Calculated properties

Formula, Space group, Case, Method, Remark, On-site force constant of B (softest direction) [eV/Å²], On-site force constant of B (intermediate direction) [eV/Å²], On-site force constant of B (stiffest direction) [eV/Å²]
C, Fd-3m, "B on C's site, neutral, 1 unpaired electron", r²SCAN, "rough, as its electronic state depends on the k-points; the force constants are rough; sensitive to a small gap between the defect's levels", 32.9, 37.8, 37.8